Computed values

[r2SCAN+rVV10] Ag2HgGeSe4 (I-42m): E_form = -0.22 eV per atom
[r2SCAN+U] Co0.5Mg0.5CrO4 (Cmcm), random alloy: E_form = -1.90 eV per atom
[r2SCAN+U] GdGa0.75Ti0.25O3 (Pnma), random alloy: E_form = -3.15 eV per atom
[r2SCAN meta-GGA] Ga2 O8 V3 (Cmce): E_form = -2.41 eV per atom
[r2SCAN meta-GGA] V3Si0.5Ga0.5 (Pm-3n), random alloy: E_form = -0.37 eV per atom
[r2SCAN+rVV10] Ca0.767In0.233Te (Fm-3m), random alloy: E_form = -1.52 eV per atom
[r2SCAN+rVV10] Pd0.125Ge0.875S (Pnma), random alloy (remark: The cell didn't keep the structure that is given, since its atoms moved up to 1.1 Å from their sites, so its values are those of a distorted form): E_form = -0.24 eV per atom
[r2SCAN+rVV10] Cd4 Se1 Te3 (Pmm2): E_form = -0.56 eV per atom
[r2SCAN meta-GGA] Ge0.025Zr0.975O2 (P2_1/c), random alloy: E_form = -3.68 eV per atom
[r2SCAN meta-GGA] Hf0.5Sc0.5Al3 (Pm-3m), random alloy: E_form = -0.46 eV per atom
[r2SCAN+rVV10] As3SeI7 (Cm): E_form = -0.17 eV per atom
[r2SCAN meta-GGA] NbVCAs (P6_3/mmc), random alloy: E_form = -0.65 eV per atom
[r2SCAN+rVV10] Pt0.238Sn0.762Se2 (P-3m1), random alloy: E_form = -0.46 eV per atom
[r2SCAN meta-GGA] Cu0.508Ni0.492 (Fm-3m), random alloy: E_form = 0.04 eV per atom
[r2SCAN meta-GGA] Co0.5Rh1.5MnGe (Fm-3m), random alloy: E_form = -0.51 eV per atom
[r2SCAN meta-GGA] F11 La1 Zr2 (Ibam): E_form = -4.17 eV per atom
[r2SCAN+rVV10] ZnSi0.125Sn0.875As2 (I-42d), random alloy: E_form = -0.24 eV per atom
[r2SCAN meta-GGA] Hf0.5Zr0.5B2 (P6/mmm), random alloy: E_form = -1.06 eV per atom
[r2SCAN+rVV10] Br8 K1 Re1 Tl2 (P2/m): E_form = -0.81 eV per atom
[r2SCAN meta-GGA] Pd0.508Ir0.492 (Fm-3m), random alloy: E_form = 0.12 eV per atom
[r2SCAN meta-GGA] As2 Ba3 Cr2 O5 Sc2 (I4/mmm): E_form = -2.50 eV per atom
[r2SCAN meta-GGA] CuBSe0.5S1.5 (I-42d), random alloy: E_form = -0.37 eV per atom
[r2SCAN+U] BiNi2BP2O10 (P21/m): E_form = -2.13 eV per atom
[r2SCAN+rVV10] Zr0.256Ti0.744S2 (P-3m1), random alloy: E_form = -1.57 eV per atom
[r2SCAN meta-GGA] SrCu0.25Ag0.75As (P6_3/mmc), random alloy: E_form = -0.92 eV per atom
[r2SCAN meta-GGA] Ti0.5Zr0.5 (P63/mmc), random alloy: E_form = 0.07 eV per atom
[r2SCAN+rVV10] TaPtTe5 (Cmcm): E_form = -0.39 eV per atom
[r2SCAN meta-GGA] Bi0.75Gd0.25VO4 (I4_1/amd), random alloy: E_form = -2.40 eV per atom
[r2SCAN meta-GGA] C3 Nb2 Ta1 (C2/m): E_form = -0.66 eV per atom
[r2SCAN+rVV10] Sb2P4O13 (C2/c): E_form = -2.13 eV per atom
[r2SCAN+U] CaRh0.25V0.75O3 (Pnma), random alloy: E_form = -2.72 eV per atom
[r2SCAN+rVV10] GeTeSe (P1): E_form = -0.10 eV per atom